Relaxed structures from a DFT study of these cases, among others:
- the removal of one surface atom as Cu(g) on bare Cu(100)
- the removal of one surface atom as CuI(g) on initially bare Cu(100), after adsorbing 1.0 I per nm²
- the reaction 1/2 I2(g) → I(surface) on initially bare Cu(100), after adsorbing 1.0 I per nm²
- the reaction I(g) → I(surface) on initially bare Cu(100), after adsorbing 1.0 I per nm²
- the reaction HI(g) → I(surface) + 1/2 H2(g) on initially bare Cu(100), after adsorbing 1.0 I per nm²
- the removal of one surface atom as Cu(g) on initially bare Cu(100), after adsorbing 1.0 I per nm²
- the removal of one surface atom as CuI2(g) on initially bare Cu(100), after adsorbing 3.9 I per nm²
- the removal of one surface atom as CuI(g) on initially bare Cu(100), after adsorbing 3.9 I per nm²

They can include metastable forms and reference structures, such as a clean host or a free molecule. Learned potentials proposed many of the starting structures, and made any amorphous part.

The surface at one coverage (Cu80I4), relaxed in r2SCAN+rVV10 with the first 32 atoms held:
84
Lattice="10.07 0 0 0 10.07 0 0 0 27" pbc="T T F"
Cu 1.259 1.259 2
Cu 3.776 1.259 2
Cu 6.294 1.259 2
Cu 8.811 1.259 2
Cu 1.259 3.776 2
Cu 3.776 3.776 2
Cu 6.294 3.776 2
Cu 8.811 3.776 2
Cu 1.259 6.294 2
Cu 3.776 6.294 2
Cu 6.294 6.294 2
Cu 8.811 6.294 2
Cu 1.259 8.811 2
Cu 3.776 8.811 2
Cu 6.294 8.811 2
Cu 8.811 8.811 2
Cu 0 0 3.78
Cu 2.518 0 3.78
Cu 5.035 0 3.78
Cu 7.552 0 3.78
Cu 0 2.518 3.78
Cu 2.518 2.518 3.78
Cu 5.035 2.518 3.78
Cu 7.552 2.518 3.78
Cu 0 5.035 3.78
Cu 2.518 5.035 3.78
Cu 5.035 5.035 3.78
Cu 7.552 5.035 3.78
Cu 0 7.552 3.78
Cu 2.518 7.552 3.78
Cu 5.035 7.552 3.78
Cu 7.552 7.552 3.78
Cu 1.264 1.264 5.562
Cu 3.771 1.264 5.562
Cu 6.299 1.264 5.562
Cu 8.806 1.264 5.562
Cu 1.264 3.771 5.562
Cu 3.771 3.771 5.562
Cu 6.299 3.771 5.562
Cu 8.806 3.771 5.562
Cu 1.264 6.299 5.562
Cu 3.771 6.299 5.562
Cu 6.299 6.299 5.562
Cu 8.806 6.299 5.562
Cu 1.264 8.806 5.562
Cu 3.771 8.806 5.562
Cu 6.299 8.806 5.562
Cu 8.806 8.806 5.562
Cu 0 0 7.318
Cu 2.518 0 7.346
Cu 5.035 0 7.318
Cu 7.553 0 7.346
Cu 0 2.517 7.346
Cu 5.035 2.518 7.346
Cu 0 5.035 7.318
Cu 2.518 5.035 7.346
Cu 5.035 5.035 7.318
Cu 7.553 5.035 7.346
Cu 0 7.552 7.346
Cu 5.035 7.552 7.346
Cu 2.518 2.518 7.402
Cu 7.552 2.518 7.402
Cu 2.518 7.552 7.402
Cu 7.553 7.553 7.402
Cu 1.269 1.269 9.113
Cu 3.765 1.269 9.113
Cu 6.304 1.269 9.113
Cu 8.8 1.27 9.112
Cu 1.27 3.765 9.113
Cu 3.766 3.766 9.113
Cu 6.305 3.765 9.113
Cu 8.801 3.766 9.113
Cu 1.269 6.304 9.113
Cu 3.766 6.304 9.112
Cu 6.304 6.304 9.113
Cu 8.8 6.304 9.112
Cu 1.27 8.8 9.113
Cu 3.766 8.801 9.113
Cu 6.305 8.8 9.113
Cu 8.801 8.801 9.113
I 0 -0.001 11.141
I 5.035 0 11.141
I 0 5.035 11.141
I 5.035 5.035 11.141

The surface at one coverage (Cu80I8), relaxed in r2SCAN+rVV10 with the first 32 atoms held:
88
Lattice="10.07 0 0 0 10.07 0 0 0 27" pbc="T T F"
Cu 1.259 1.259 2
Cu 3.776 1.259 2
Cu 6.294 1.259 2
Cu 8.811 1.259 2
Cu 1.259 3.776 2
Cu 3.776 3.776 2
Cu 6.294 3.776 2
Cu 8.811 3.776 2
Cu 1.259 6.294 2
Cu 3.776 6.294 2
Cu 6.294 6.294 2
Cu 8.811 6.294 2
Cu 1.259 8.811 2
Cu 3.776 8.811 2
Cu 6.294 8.811 2
Cu 8.811 8.811 2
Cu 0 0 3.78
Cu 2.518 0 3.78
Cu 5.035 0 3.78
Cu 7.552 0 3.78
Cu 0 2.518 3.78
Cu 2.518 2.518 3.78
Cu 5.035 2.518 3.78
Cu 7.552 2.518 3.78
Cu 0 5.035 3.78
Cu 2.518 5.035 3.78
Cu 5.035 5.035 3.78
Cu 7.552 5.035 3.78
Cu 0 7.552 3.78
Cu 2.518 7.552 3.78
Cu 5.035 7.552 3.78
Cu 7.552 7.552 3.78
Cu 1.273 1.264 5.553
Cu 3.779 1.258 5.582
Cu 6.273 1.265 5.558
Cu 8.792 1.273 5.552
Cu 1.276 3.783 5.562
Cu 3.798 3.787 5.555
Cu 6.287 3.782 5.578
Cu 8.803 3.791 5.558
Cu 1.276 6.287 5.562
Cu 3.798 6.283 5.555
Cu 6.287 6.288 5.578
Cu 8.803 6.279 5.558
Cu 1.273 8.805 5.553
Cu 3.779 8.812 5.582
Cu 6.273 8.805 5.558
Cu 8.792 8.797 5.552
Cu 10.044 0 7.24
Cu 7.503 0 7.312
Cu 0.012 2.544 7.284
Cu 2.546 2.528 7.342
Cu 7.535 2.534 7.348
Cu 0.013 7.526 7.284
Cu 2.546 7.541 7.342
Cu 7.535 7.536 7.348
Cu 2.511 0 7.358
Cu 5.025 0 7.383
Cu 5.037 2.531 7.398
Cu 0.013 5.034 7.365
Cu 2.559 5.035 7.351
Cu 5.037 5.034 7.415
Cu 7.55 5.034 7.374
Cu 5.037 7.538 7.398
Cu 8.849 1.268 8.974
Cu 8.847 8.802 8.975
Cu 3.751 1.306 9.136
Cu 1.267 3.767 9.062
Cu 1.268 6.303 9.062
Cu 8.866 6.281 9.148
Cu 3.752 8.763 9.137
Cu 6.295 1.261 9.173
Cu 3.768 3.763 9.223
Cu 6.336 3.777 9.194
Cu 8.865 3.79 9.153
Cu 3.769 6.306 9.223
Cu 6.336 6.292 9.192
Cu 6.295 8.808 9.173
I 1.009 -0.001 9.68
Cu 0.214 5.035 10.945
Cu 7.791 5.046 11.011
I 4.654 0 11.2
I 7.899 2.07 11.184
I 7.899 8.002 11.188
I 5.21 5.034 11.328
I 2.058 3.052 11.376
I 2.059 7.017 11.377
I 9.081 5.033 13.255

The surface at one coverage (Cu80I12, net moment 0.6 μB), relaxed in r2SCAN+rVV10 with the first 32 atoms held:
92
Lattice="10.07 0 0 0 10.07 0 0 0 27" pbc="T T F"
Cu 1.259 1.259 2
Cu 3.776 1.259 2
Cu 6.294 1.259 2
Cu 8.811 1.259 2
Cu 1.259 3.776 2
Cu 3.776 3.776 2
Cu 6.294 3.776 2
Cu 8.811 3.776 2
Cu 1.259 6.294 2
Cu 3.776 6.294 2
Cu 6.294 6.294 2
Cu 8.811 6.294 2
Cu 1.259 8.811 2
Cu 3.776 8.811 2
Cu 6.294 8.811 2
Cu 8.811 8.811 2
Cu 0 0 3.78
Cu 2.518 0 3.78
Cu 5.035 0 3.78
Cu 7.552 0 3.78
Cu 0 2.518 3.78
Cu 2.518 2.518 3.78
Cu 5.035 2.518 3.78
Cu 7.552 2.518 3.78
Cu 0 5.035 3.78
Cu 2.518 5.035 3.78
Cu 5.035 5.035 3.78
Cu 7.552 5.035 3.78
Cu 0 7.552 3.78
Cu 2.518 7.552 3.78
Cu 5.035 7.552 3.78
Cu 7.552 7.552 3.78
Cu 3.784 1.254 5.548
Cu 3.776 6.297 5.547
Cu 6.284 8.799 5.543
Cu 1.256 1.259 5.564
Cu 6.298 1.26 5.566
Cu 8.809 1.258 5.556
Cu 1.256 3.785 5.566
Cu 3.777 3.789 5.559
Cu 6.299 3.778 5.586
Cu 8.812 3.769 5.583
Cu 1.268 6.299 5.567
Cu 6.28 6.292 5.564
Cu 8.808 6.294 5.567
Cu 1.265 8.81 5.573
Cu 3.771 8.8 5.558
Cu 8.82 8.82 5.571
Cu 0.018 0.007 7.349
Cu 0.012 2.53 7.332
Cu 2.532 2.528 7.288
Cu 10.069 5.04 7.319
Cu 7.55 7.554 7.32
Cu 5.027 10.057 7.312
Cu 7.542 10.058 7.315
Cu 2.521 0.003 7.354
Cu 5.035 2.524 7.356
Cu 7.554 2.519 7.361
Cu 2.517 5.047 7.356
Cu 5.004 5.042 7.368
Cu 7.555 5.024 7.359
Cu 2.529 7.541 7.375
Cu 5.009 7.531 7.363
Cu 0.013 7.564 7.368
Cu 6.252 8.769 9.034
Cu 3.815 1.247 9.093
Cu 6.267 1.177 9.146
Cu 1.35 1.396 9.112
Cu 3.683 3.785 9.14
Cu 6.238 3.807 9.102
Cu 1.283 6.228 9.145
Cu 6.282 6.318 9.13
Cu 8.82 6.322 9.062
Cu 1.297 8.802 9.12
Cu 3.794 6.311 9.208
Cu 3.8 8.801 9.169
Cu 8.744 8.87 9.15
I 8.844 1.496 9.703
I 1.383 3.905 10.452
I 7.665 5.009 10.923
I 2.502 0.088 11.109
I 5.114 2.549 11.082
I 10.069 7.651 11.068
I 6.492 9.035 11.465
I 3.845 6.416 11.801
Cu 2.388 4.631 12.889
I 9.046 1.362 13.642
Cu 0.792 3.018 13.938
Cu 8.569 3.825 14.057
I 3.214 2.615 14.266
I 0.328 5.586 14.258
I 6.379 4.739 14.638
